non-crystalline SiO2 with 4.1 surface OH per nm², reaction O-H* + (O)2Si(OEt)2* → (O)3Si(OEt)* + EtOH (later ligand exchange; following O-H* + Si(OEt)4 → O-Si(OEt)3* + EtOH and then O-H* + O-Si(OEt)3* → (O)2Si(OEt)2* + EtOH; the grafted Si is bonded to two O of the surface), 1.45 nm² slab cell / r2SCAN+rVV10 (remark: may be largely strain; one patch of a glass that a learned potential made) / zero-point vibrational energy (ZPVE) correction to the reaction energy for forming the separated products: -0.08 eV